Simulation summary

DFT (r2SCAN) gives GaNbO4 (P2/c) (remark: doubtful) a hole mass (harmonic mean over directions) of 2.134 m_e. hybrid DFT (HSE06) gives substitutional scandium on the niobium site in NbYSi (P4/nmm) (1 of 8 replaced) a density of states within about 0.4 eV of the Fermi level of 0.619 states/eV per atom. MACE-MPA-0 (machine-learned potential) gives the AuFeSr2O6 (11-20) surface (R-3) (slab thickness = 11.2 Å) (remark: not the ground state) a surface energy of 0.75 J/m2. hybrid DFT (HSE06) predicts that the (100) surface of Ba6Mg2In (Fmmm) (6.1 Å film) has a calculated band gap of 0.00 eV.